Q: What does the RPA on formation and cohesion (on r2SCAN's orbitals) give for BaCa2Sb2 [P-3m1]?
A: The formation energy in the random phase approximation is -1.23 eV atom⁻¹ and the RPA cohesive energy is 3.30 eV atom⁻¹.

As measured, BeTe (F-43m) has a cohesive energy of 3.43 eV per atom (heats of formation).
Task: estimate the the RPA on formation and cohesion (on r2SCAN's orbitals) result for B3 beryllium telluride.
Answer: formation energy in the random phase approximation -0.57 eV atom⁻¹ and RPA cohesive energy 3.27 eV atom⁻¹

Task: estimate the the RPA on formation and cohesion (on r2SCAN's orbitals) result for Sr(SCN)2 [C2/c].
Answer: formation energy in the random phase approximation -0.54 eV atom⁻¹ and RPA cohesive energy 4.93 eV atom⁻¹

Q: What does the RPA on formation and cohesion (on r2SCAN's orbitals) give for NaIn8 [I4/mmm] (remark: from fcc In)?
A: The formation energy in the random phase approximation is -0.05 eV atom⁻¹.

Task: estimate the the RPA on formation and cohesion (on r2SCAN's orbitals) result for Ce2Ru2Pb [Cmmm].
Answer: formation energy in the random phase approximation -0.395 eV atom⁻¹

Q: What does the RPA on formation and cohesion (on r2SCAN's orbitals) give for ScCo4Ge6 [I-42m] (remark: from ferromagnetic hcp Co)?
A: The formation energy in the random phase approximation is -0.28 eV atom⁻¹.

Q: What does the RPA on formation and cohesion (on r2SCAN's orbitals) give for FeCo4 [I4/m] (remark: from ferromagnetic hcp Co)?
A: The formation energy in the random phase approximation is 0.01 eV atom⁻¹.

Task: estimate the the RPA on formation and cohesion (on r2SCAN's orbitals) result for KIrP [Cmce].
Answer: formation energy in the random phase approximation -0.469 eV atom⁻¹